{"compound": "Au", "space_group": "No. 229", "system": "beryllium at a substitutional site (Be(Au)), 1-in-32 replacement", "method": "r2SCAN+SOC", "density of states within about 0.4 eV of the Fermi level [states/eV per atom]": 0.285}
{"compound": "La3B2N4", "space_group": "No. 71", "method": "BEEF-vdW", "density of states within about 0.4 eV of the Fermi level [states/eV per atom]": 0.163}
{"compound": "Zr3Pd2Zn", "space_group": "No. 99", "method": "PBEsol", "density of states within about 0.4 eV of the Fermi level [states/eV per atom]": 0.803}
{"compound": "D019 WIr3", "method": "HSE06", "density of states within about 0.4 eV of the Fermi level [states/eV per atom]": 0.451}
{"compound": "In11SnSe12", "space_group": "No. 8", "method": "PBEsol", "density of states within about 0.4 eV of the Fermi level [states/eV per atom]": 0.173}
{"compound": "Sc4CoAl3", "space_group": "No. 123", "method": "optPBE-vdW", "density of states within about 0.4 eV of the Fermi level [states/eV per atom]": 0.529, "spin polarisation near the Fermi level [%]": 7.49, "largest spin moment on one atom [μB]": 0.920}
{"compound": "Mg3ZrCu8", "space_group": "No. 156", "system": "zinc at the copper position (Zn(Cu)) (site 1 of 4), 1-in-24 replacement", "method": "LDA", "density of states within about 0.4 eV of the Fermi level [states/eV per atom]": 0.423}
{"compound": "Sc3CAs", "space_group": "No. 63", "system": "lanthanum at the scandium position (La(Sc)) (14-fold site), doped with 16.7% lanthanum", "method": "r2SCAN+SOC", "density of states within about 0.4 eV of the Fermi level [states/eV per atom]": 0.732}
{"compound": "Nb6WC2N5", "space_group": "P1", "system": "neutral Nb vacancy (site 5 of 6), 28-atom cell", "method": "PBEsol", "density of states within about 0.4 eV of the Fermi level [states/eV per atom]": 0.330}
{"compound": "FePt6Cu", "space_group": "No. 123", "system": "zinc at the iron position (Zn(Fe)), 1-in-4 replacement", "method": "PBEsol", "density of states within about 0.4 eV of the Fermi level [states/eV per atom]": 0.854, "spin polarisation near the Fermi level [%]": -6.40, "net spin moment of the cell [μB]": 12.09, "largest spin moment on one atom [μB]": 3.226}
{"compound": "SrYCr2O8", "space_group": "No. 119", "system": "cobalt at the chromium position (Co(Cr)) (site 2 of 2), 1-in-6 replacement", "method": "r2SCAN", "density of states within about 0.4 eV of the Fermi level [states/eV per atom]": 0.346, "spin polarisation near the Fermi level [%]": 47.50, "net spin moment of the cell [μB]": 5.957, "largest spin moment on one atom [μB]": 3.069}
{"compound": "ordered Zr2.5Ti2.5Ge3", "space_group": "No. 38", "system": "neutral vacant titanium site (Va(Ti)) (5-fold site), supercell size: 32 atoms", "method": "HSE06", "density of states within about 0.4 eV of the Fermi level [states/eV per atom]": 0.404}
{"compound": "Ti6TaAlC4", "space_group": "P-6m2", "system": "neutral Ti vacancy (site 3 of 3), 48-atom cell", "method": "HSE06", "density of states within about 0.4 eV of the Fermi level [states/eV per atom]": 0.365}
{"compound": "La6Au3Cd2Cu10Sn9", "space_group": "No. 3", "system": "distant dopant pair", "method": "r2SCAN", "density of states within about 0.4 eV of the Fermi level [states/eV per atom]": 0.420}
{"compound": "Rh4NiSi2", "space_group": "No. 166", "system": "neutral silicon-on-nickel antisite defect (Si(Ni)), supercell size: 28 atoms", "method": "r2SCAN", "density of states within about 0.4 eV of the Fermi level [states/eV per atom]": 0.575}
{"compound": "A15 Nb3Al", "space_group": "Pm-3n", "system": "Re substituting for Nb, 1 in 24", "method": "r2SCAN+rVV10", "density of states within about 0.4 eV of the Fermi level [states/eV per atom]": 1.116}
{"compound": "Zr3Ti3NiSb2", "space_group": "No. 157", "system": "neutral vacant titanium site (Va(Ti)), supercell size: 27 atoms", "method": "PBEsol", "density of states within about 0.4 eV of the Fermi level [states/eV per atom]": 0.992}
{"compound": "RuPt4NiGe4", "space_group": "No. 38", "system": "neutral vacant germanium site (Va(Ge)) (next to 6 Pt and 1 Ru), supercell size: 30 atoms", "method": "r2SCAN+SOC", "density of states within about 0.4 eV of the Fermi level [states/eV per atom]": 0.482}
{"compound": "CV2", "space_group": "No. 164", "system": "antimony at the vanadium position (Sb(V)), 1-in-18 replacement", "method": "PBEsol", "density of states within about 0.4 eV of the Fermi level [states/eV per atom]": 0.562}
{"compound": "BaZn2Al", "space_group": "No. 166", "method": "r2SCAN+rVV10+SOC", "density of states within about 0.4 eV of the Fermi level [states/eV per atom]": 0.596}
{"compound": "IrCoPt", "space_group": "I4mm", "method": "r2SCAN", "density of states within about 0.4 eV of the Fermi level [states/eV per atom]": 1.008, "largest spin moment on one atom [μB]": 2.094}
{"compound": "TiGaAl", "space_group": "No. 141", "method": "HISS", "density of states within about 0.4 eV of the Fermi level [states/eV per atom]": 0.301}
{"compound": "beta-Mn-type Mo3Al2C", "system": "sodium at the molybdenum position (Na(Mo)), 1-in-12 replacement", "method": "PBEsol", "density of states within about 0.4 eV of the Fermi level [states/eV per atom]": 0.540}
{"compound": "Ta2Pd9Zn", "space_group": "P4/mmm", "system": "neutral Pd-on-Ta antisite, 24-atom cell", "method": "r2SCAN", "density of states within about 0.4 eV of the Fermi level [states/eV per atom]": 0.594}